Calculations on an Mn atom inserted into amorphous HfO₂ (charge state q = +2, lowest-energy site per supercell, averaged over supercells) with DFT (r2SCAN) (remark: this method missed its lab check; a learned potential made the glass) yield a distance from Mn to its nearest neighbor of 1.97 Å.